Simulation summary

| formula | space group | case | functional | E_vac − EF [eV] |
|---|---|---|---|---|
| β-thorium disilicide(11-20) surface | - | - | r²SCAN | 3.7 |
| Sn4SbTe3(105) surface | I4/mmm | - | r2SCAN+rVV10 | 4.4 |
| CaMg4Ir | Pmma | (201) surface | r²SCAN | 3.3 |
| Sr7In3N2 | Cmmm | (151) surface | GGA-PBEsol | 3.1 |
| ruthenarsenite (ruthenium arsenide) | - | (101)-oriented surface | r²SCAN | 5.0 |
| Sc3SiTe2 | C2/m | (131) surface | r2SCAN+rVV10 | 3.7 |
| U2NiGe2 | C2/m | (11-2) surface | r²SCAN | 3.6 |
| LaCoNi4 | Cmmm | (221) surface | r²SCAN | 3.7 |
| MnFe6Ge(010) surface | Cmmm | - | r²SCAN | 4.3 |
| PdPt8 | I4/mmm | (100) surface | r²SCAN | 5.3 |
| Sc3Zr2Sb3(0001) surface | P6_3/mcm | - | r2SCAN+rVV10 | 3.1 |
| LaMn2Ge2 | I4/mmm | (001) surface | r²SCAN | 2.6 |